Simulation summary

ωB97M-V/C-PCM//B3LYP-D4 predicts that the aqueous oxidation of the Si-Si bond of Si(OH)3-SiH2BH3⁻ (a cluster model of boron-doped silicon) by peracetic acid (multistep oxidation in 1 M etchant with 3 extra explicit solvent waters) (remark: this method missed its lab check) has a Gibbs free energy of the reactant complex relative to the separated reactants at 25 °C of 13.3 kJ mol⁻¹, a Gibbs energy of activation Δ‡G for TS1 measured from the isolated reactants (formation of the Si-O bond, 25 °C) of 101.5 kJ mol⁻¹, a Gibbs free energy of the first intermediate (adduct) relative to the separated reactants at 25 °C of 93.9 kJ mol⁻¹, a free energy of intermediate 2 (an adduct) with respect to the isolated reactants at 25 °C of 55.9 kJ mol⁻¹, a Gibbs energy of the third transition state relative to the separated reactants (Si-O forms, Si-Si breaks, O-O breaks and 2 H transfers, 25 °C) of 80.8 kJ/mol and a product-complex free energy at 25 °C, referenced to the free reactants of -541.4 kJ mol⁻¹.
DFT (r2SCAN) gives Ti on La's site in rhombohedral LaAlO3 (R-3c) (remark: the spin is unsure) a number of unpaired electrons in the +1 charge state of 0.0, a number of unpaired electrons in the 0 charge state of 1, a number of unpaired electrons in the -1 charge state of 2, a μ_Ti in the PAW sphere at defect charge state q = 0 of 0.89 μB and a μ_Ti in the PAW sphere at defect charge state q = -1 of 1.63 μB.
r²SCAN+rVV10 predicts that a shorted capacitor of tetragonal (P4mm) BaTiO3 (001) on SrO-ended SrRuO3(001) and under Pt(001) (17 cation planes thick, ending in TiO2, cubic perovskite SrRuO3 and fcc Pt strained to fit the film, abrupt single-domain model, polarized away from the top interface, reached by spontaneous reversal from the opposite polarity, at the interface that the polarization points away from) (remark: not checked against measurements) has a surface density of contacts between the film's O and the electrode's Pt of 12.7 per nm², a shortest O(film)–Pt(electrode) distance of 2.11 Å, a mean contact distance d(O_film–Pt_electrode) of 2.11 Å, a surface density of contacts between the film's Ti and the electrode's Pt of 25.4 per nm², a shortest Ti(film)–Pt(electrode) distance of 2.93 Å and a mean contact distance d(Ti_film–Pt_electrode) of 2.93 Å.
HSE06 on r²SCAN geometries gives a Zn atom (neighbours O at 1.88, 1.90 and 2.05 Å; nearest metal In at 2.90 Å; 1.92 Å from the defect) at an O vacancy with one H 3.5 Å away (charge 0; as H on metal; the missing O was bonded to 2 In, 1 Ga and 1 Zn; the metals nearest to the vacant site are Zn at 1.9 Å, In at 1.9 Å, Zn at 2.7 Å, In at 2.7 Å and In at 3.5 Å) in In-Ga-Zn oxide (amorphous, 4:1:1 metal atomic ratio) (remark: a learned potential made the glass; it may ionize in a larger cell; this form is never the stable one in HSE06) a s-projected atomic spin population (PAW sphere) of 0.049 electrons, a p contribution to the atom's net spin in its projector augmented-wave (PAW) sphere of 0.051 electrons and a net spin of d character in the atom's projector augmented-wave sphere of 0.008 electrons.
PBEsol on r²SCAN geometries gives dissolved Sc in OsAl (Pm-3m) (rich limits set by the pure elements or spontaneous vacancies, ignoring other compounds) (remark: the same calculation in r2SCAN missed its lab check; this route is in doubt) an Os-rich equilibrium activation enthalpy of diffusion via V_Os, with its most stable site as the zero of energy of 4.82 eV, an equilibrium E_a for Al-vacancy-assisted diffusion from the ground-state site, Os-rich of 6.13 eV, an equilibrium E_a for Os-vacancy-assisted diffusion from the ground-state site, Al-rich of 3.48 eV and an Al-rich equilibrium activation enthalpy of diffusion via V_Al, with its most stable site as the zero of energy of 7.61 eV.
DFT (r2SCAN) gives an O atom (bonded to 1 In and 3 Zn; 3.17 Å from the defect) at an O vacancy (charge +2; the missing O was bonded to 2 In and 2 Zn; nearest metals In at 2.4 Å, In at 2.5 Å, Zn at 2.5 Å, Zn at 2.9 Å and Zn at 2.9 Å) in amorphous In-Zn-O with In:Zn = 1:3 (remark: not checked against measurements; a learned potential made the glass; without the cell's charged background, about 0.2 eV higher per unit of positive charge; with the core hole its sign may differ) a ΔE_B(O 1s, initial state) with respect to the pristine-film O average of 0.81 eV and an initial-state ΔBE(O 1s) vs. the same atom without the defect of 0.33 eV.
harmonic transition-state theory on RPBE//rev-vdW-DF2 gives scission of a ring bond in cyclo[CCCHCHCHCH]*, yielding CCHCHCHCHC*, on Ir(100) a log10 of the forward rate constant in s⁻¹ at 200 °C of -5.7, a log10 of the forward rate constant in s⁻¹ at 300 °C of -2.4, a log10 of the forward rate constant in s⁻¹ at 400 °C of -0.1 and a 300 °C reverse rate constant, log10(k/s⁻¹) of 1.0.
LAK on r²SCAN geometries gives an O atom (bonded to 2 In and 1 Zn; to 4 In without the defect; 3.01 Å from the defect) at interstitial H (charge -1; as H on metal; nearest metals In at 1.8 Å, In at 1.9 Å, In at 3.0 Å, In at 3.4 Å and Zn at 3.7 Å) in amorphous In-Zn-O with In:Zn = 2:1 (remark: such values missed their lab check; a learned potential made the glass; usually not the lowest form at this charge; includes a lasting rearrangement of the glass) a ¹⁷O NMR quadrupolar coupling parameter C_Q of 3.23 MHz.
r²SCAN ΔSCF gives the beryllium–arsenic complex (BeC–AsC) in carbon (Fd3̄m) (charge -1, atom: As with 3 C at 1.79 Å and 1 Be at 1.81 Å, part of the defect) (remark: such values missed their lab check; one k-point can split like atoms by about 0.3 eV) an As 3d core-level shift with respect to As_C in the +1 charge state of -3.60 eV, an initial-state contribution to the As 3d core-level shift relative to substitutional As on the C site in charge state +1 of -3.62 eV and a final-state contribution to the As 3d core-level shift relative to As on the C site in charge state +1 of 0.02 eV.
hybrid DFT (HSE06) gives a regular O atom near the interface of SiO2 on Si0.5Ge0.5(001) strained to Si (0.1 Å into the Si0.5Ge0.5 from interface 2, total charge +1, reaction: H in a bond of the channel → H on the interface's O) (remark: one path at one site in one model; more than one step, with one saddle converged; not checked against measurements) a forward activation energy of 1.57 eV and a reverse activation energy of 1.61 eV.
PBE0-D3(BJ) on r²SCAN+rVV10 geometries gives the reaction Sn-O + H2 → Sn-H + H-O of one molecule with one Sn-O bond in a-SnO₂ (attack on Sn bonded to 6 O, cleaving one typical 2.03 Å bond to O that links 3 Sn, at 107° and 127° to that bond) (remark: a learned potential made the glass; reducing the cations instead may be far more favourable; the attacked bond doesn't fully break) a theoretical HOMO–LUMO gap of the transition-state cell at Γ of 3.03 eV and a theoretical E_g(Γ) of the product cell of 2.90 eV.
B3LYP-D4/C-PCM gives the fourth intermediate in the aqueous cleavage of the Si-O bond of SiF3-OTi(OH)3 (a cluster model of a silicate of Ti) by HF (3 further explicit waters, etchant at 1 mol/L, associative path; at this point: adduct) a silicon–oxygen separation along the bond to the leaving group of 1.883 Å.
DD-r²SCAN + one-dimensional multiphonon theory with HSE06 coupling gives the hydrogen–aluminum complex (Hᵢ–Al_Zr) in HZO (Pc) (overall spin moment 1 μB when the defect charge is -1, 0 μB when it is -2, metastable arrangement when it is -1) (remark: one charge is never the lowest (negative U); such values missed their lab check badly, and real capture can be far faster) a direct multiphonon electron capture cross-section at 300 K, charge state -1 of 8.2e-18 cm².
DFT (r2SCAN) gives an O atom (bonded to 1 Ga and 3 Zn; 3.09 Å from the defect) at an O vacancy with one H 2.2 Å away (charge -1; as H on metal; the missing O was bonded to 2 Ga and 1 Zn; the metals nearest to the vacant site are Ga at 1.2 Å, Zn at 1.9 Å, Ga at 2.4 Å, Ga at 2.7 Å and Zn at 3.1 Å) in amorphous Ga-Zn-O with Ga:Zn = 2:1 (remark: such values missed their lab check; a learned potential made the glass; metals trap two of the electrons) a ¹⁷O NMR quadrupolar coupling parameter C_Q of -1.79 MHz and an EFG asymmetry parameter η of 0.71.
DD-PBE0 on HSE06 geometries predicts that the tin–magnesium complex (SnIn–MgIn) in cubic indium oxide (q = +1, S = 1/2, 6-fold and 6-fold coordinated In sites with mean O–In distances of 2.18 and 2.19 Å, approximate C1 symmetry) has an integrated spin density summed over all In sites of -0.02 electrons, an integrated spin density summed over all Mg sites of -0.01 electrons, an integrated spin density summed over all O sites of 1.03 electrons and an integrated spin density summed over all Sn sites of 0.00 electrons.
G0W0@ωB97X-D3(BJ)//ωB97X-D3(BJ) gives gaseous CHClI2 (name: chlorodiiodomethane) an ionisation energy of occupied level 1, counted from the highest, degenerate levels grouped of 9.6 eV, an ionisation energy of occupied level 2, counted from the highest, degenerate levels grouped of 10.1 eV, an ionisation energy of occupied level 3, counted from the highest, degenerate levels grouped of 10.5 eV, an ionisation energy of occupied level 4, counted from the highest, degenerate levels grouped of 11.5 eV, an ionisation energy of occupied level 5, counted from the highest, degenerate levels grouped of 11.9 eV and an ionisation energy of occupied level 6, counted from the highest, degenerate levels grouped of 14.3 eV.
DFT (r2SCAN) predicts that Pd on Al's site in wurtzite AlN (P63mc) (net spin 2 μB at charge -1 and 1 μB at charge -2) (remark: such energies were too low in their lab check) has a photon energy of vertical emission on electron capture at charge -1, if radiative of 1.23 eV, a vertical defect-to-conduction-band transition energy, initial charge -2 of 2.50 eV, an E_em^vert (h⁺ capture, initial q = -2) of 2.40 eV and an E_opt (vertical), hole photoionization to the valence band from charge -1 of 3.67 eV.
r²SCAN with HSE06 band edges predicts that Pt on Ba's site in tetragonal BaTiO3 (P4mm) (with the pure elements as reservoirs) (remark: the perfect host is probably unstable at 0 K; not checked against measurements) has a defect formation energy with E_F halfway between the VBM and CBM of 7.79 eV and a favoured charge state with the Fermi energy at the middle of the band gap of 0.00 e.
RPBE//rev-vdW-DF2 gives bond scission in Ru(PF₃)₅* to give Ru(PF₃)₄* and PF₃* on Ru(0001) with a pre-existing NH adlayer of density 5.7 nm⁻² (A = 1.59 nm²) (remark: only an estimate, as no saddle converged; the reactant is unbound in this method, so this means little) an E_TS − E_IS, with the adsorbed reactant as initial state of 1.35 eV.
HISS gives O-site C with added H close to the a-HfO₂/a-In₂O₃ interface (6.4 Å from interface 1 on the amorphous In₂O₃ side) (remark: one site in one model; includes a wider rearrangement of the stack; an unsure charge correction; not checked against measurements) a hydrogen binding energy (positive when bound, relative to the free atom) for a charge-conserving reaction at q = +5 of 4.49 eV and a hydrogen binding energy (positive when bound, relative to the free atom) for a charge-conserving reaction at q = +4 of -1.50 eV.
HSE06 on r²SCAN geometries gives an ordered alloy with Se on 1 of 16 Ge sites in Ge (Fd-3m) (neutral Ge15Se cell of symmetry F-43m, in shear on (111) along [11-2], other stresses relaxed) (remark: not checked against measurements; earlier instabilities weren't tested) a τ_ideal (est. at r2SCAN γ_peak) of 4.82 GPa.
rev-vdW-DF2 gives ScI3 adsorbed on Al/Sc-terminated Al3Sc(111) precovered with 10.3 H per nm² (1.16 nm² cell) a net atoms-in-molecules (AIM) charge of the adsorbate of -0.26 e, a ΔΦ_ads of 0.72 eV and a highest harmonic vibrational frequency of the adsorbate of 235 cm^-1.
TASK predicts that N on O's site near the interface of SiO2 on Si(001) (2-coordinated site (all Si) in amorphous SiO₂, 0.5 Å away from interface 2) (remark: one site in one model; shallow levels aren't counted) has a charge state stable for all Fermi levels in the Si band gap of -1 e.
r²SCAN+rVV10 with HSE06 band edges gives a germanium-on-cadmium substitution (GeCd) in zinc-blende cadmium telluride (remark: such peaks were too low in GaN) a photoluminescence peak energy for radiative recombination of a conduction-band electron with the defect in charge state +1 of 0.58 eV.